First-principles data

| compound | symmetry | system | method | remark | workfunction [eV] |
|---|---|---|---|---|---|
| NiTaGe(100) surface | No. 62 | 12.4 Å thick film | N12 | - | 4.55 |
| TcSr2O4 | - | (001)-oriented film, around 13 angstroms thick, outermost strontium swapped out for calcium | r2SCAN | - | 2.77 |
| Ga5Co2Sr(100) surface | No. 71 | 7.9 Å thick film | r2SCAN+rVV10 | - | 4.15 |
| Cu5Au4Ni(110) surface | No. 123 | 6.2 Å thick film | r2SCAN | - | 4.94 |
| SrScPt2Ga2 | P-3m1 | (10-10) surface, 11.4 Å film | HSE06 | - | 4.06 |
| Al5CuIr4(110) surface | No. 123 | 8.4 Å thick film | r2SCAN | - | 5.04 |
| BaSi | Pnma | (010) surface, 4.1 Å film | MVS | - | 1.89 |
| orthorhombic NbSrO3(100) surface | - | 11.3 Å thick film | r2SCAN | - | 2.77 |
| HgCu2GeS2Se2(110) surface | No. 42 | 8.4 Å thick film | PBEsol | - | 5.46 |
| Pt4Ru5(001) surface | No. 139 | 3.8 Å thick film | LDA | - | 5.47 |
| Nb5Ta2 | - | (0001)-oriented film, ~13 Å thick ({111} of the parent cubic lattice), outermost Ta replaced by Ti | r2SCAN | - | 3.52 |
| Sc5AsSe5 | C2/m | (100) surface, 17.1 Å film | r2SCAN+D3(BJ)-ATM+SOC | - | 3.65 |
| Co5Se8(001) surface | No. 216 | 14.5 Å thick film | PBEsol | - | 5.09 |
| Pd2Au2Bi | - | (100) film, about 14 Å thick (on the ordered crystal's own axes), with Pt for the outermost Au | HSE06 | doubtful: the cells may differ in a second way, such as a distortion that only some of them made, so their differences needn't come from the stated change | 4.51 |
| MoCr | - | (110) film, about 10 Å thick | PBEsol | - | 4.69 |
| Sn3AuNi(001) surface | No. 14 | 8.4 Å thick film | PBEsol | - | 4.33 |
| HfTiTaPd | P4mm | (110) surface, 4.6 Å film | LDA | - | 3.68 |
| Sc3Mn2PdGe3 | Amm2 | (010) surface, 16.9 Å film | HSE03 | not the ground state; doubtful | 3.47 |
| SrLaCoH6 | F-43m | (110) surface, 5.1 Å film | rMS-RPBEl | doubtful | 2.64 |
| La4Ag3Cu | P4/mmm | (110) surface, 7.8 Å film | HSE06 | - | 2.92 |
| Ca5Ag4Zn | P4/mmm | (101) surface, 7.2 Å film | PBEsol | - | 3.27 |
| Zr2ScMg(110) surface | No. 25 | 10.3 Å thick film | HISS | - | 3.94 |
| RuHf2Si2(010) surface | No. 12 | 4.0 Å thick film | HISS | - | 4.41 |
| RhLaAsO(100) surface | No. 129 | 8.2 Å thick film | AM05 | - | 3.28 |